Simulation summary

formula & symmetry & functional & volume [Å³ per atom] \\
\hline
CdGa2HfO6 & P-3m1 & SevenNet-0 (machine-learned potential) & 12.2 \\
Ni8Ga2Sb & #12 & DFT-PBEsol & 11.7 \\